First-principles data

Crystal	Space group	System	Method	Remark	Result
Ga2AlIn2As5	R3m	-	DFT-HSE06	-	calculated band gap 0.8 eV
In2Al3As5	I-4m2	at 4 GPa	DFT-HSE06	-	lattice constant a 4.062 Å; lattice constant c 28.75 Å; density 4.797 g/cm³; mean distance to the nearest neighbour 2.460 Å; shortest distance from As to its first shell of neighbours 2.430 Å; longest distance from As to its first shell of neighbours 2.575 Å
Cd3HgS2Te2	No. 156	-	DFT-PBEsol	-	volume 29 Å³/atom
Pd2B	P63/mmc	-	DFT-HSE06	-	calculated band gap 0.0 eV
TaIrGa5	No. 123	-	PET-OMat-S (machine-learned potential)	-	volume 17 Å³/atom
Mg2GaBiO6	R3	-3% biaxial strain in the (10-10) plane	DFT-r2SCAN	-	volume 11 Å³/atom
CdHfN2	No. 156	-	DFT-PBEsol	-	lowest optical phonon at the zone centre (negative if imaginary) 61.78 cm⁻¹
CsInBiH	No. 156	-	DFT-PBEsol	-	volume 32 Å³/atom
Ba2GaSn	No. 38	-	PBEsol+SOC	-	density of states within about 0.2 eV of the Fermi level 0.816 states/eV per atom; mean Fermi velocity 2.146 10⁵ m/s
PdGa2	Fm-3m	-	DFT-PBEsol	without LO-TO splitting	top optical phonon 181 cm-1
RbRuF6	No. 166	-	MACE-MPA-0 (machine-learned potential)	-	volume 19 Å³/atom
Ga4Al2Sb3P3	No. 156	-	PET-OMAD-S (machine-learned potential)	-	shear modulus (Hill average) 29.82 GPa; Young's modulus (Hill average) 76.78 GPa; elastic constant C11 97.11 GPa; elastic constant C12 43.21 GPa; elastic constant C13 32.88 GPa; elastic constant C33 132.1 GPa